At the PBEsol level, Sn2HfSe6 (R-3) (remark: doubtful: it includes the strain energy of another functional's geometry) shows a ΔE_f of -0.61 eV atom⁻¹.